First-principles data

Si₂N₂O in non-crystalline form, reaction Si-N + HBr → Si-Br + H-N of one molecule with one Si-N bond, at one 1.73 Å bond picked for a low transition state, with the attacked Si bonded to 1 O and 3 N, and the leaving N to 3 Si at angles of 93° and 156° to the bond; r²SCAN on r²SCAN+rVV10 geometries (remark: the same calculation in r2SCAN+rVV10 missed its lab check on reaction energies; a learned potential made the glass; the attacked bond doesn't fully break); energy of the product minus that of the free molecule plus the empty glass 0.72 eV